Q: What does LDA give for orthorhombic O₅Ta₂ (Cmmm) (under +4.5% shear between [010] and [100])?
A: The mean distance to the nearest neighbour is 1.921 Å, the shortest distance from O to its first shell of neighbours is 1.895 Å and the longest distance from O to its first shell of neighbours is 2.174 Å.

Q: What does PBEsol give for rhombohedral CO₈Ti₃ (R3m)?
A: The electron effective mass is 1.20 electron masses.